Calculated properties

clean Co(0001), surface Co atom (bonded to 9 Co, and to W of the adsorbate; 0.1 Å below the adsorbate-free surface's top heavy atom) beside intact adsorbed WCl5, coverage = 1.19/nm2
functional: r2SCAN ΔSCF on r2SCAN+rVV10 geometries
remark: its lab check passed, but had no case like this; its calibration, in a metal, may not carry over; about the mean of a spin-split line
EB(Co 2p3/2) (EF = 0, calibrated to one experimental line): 778.44 eV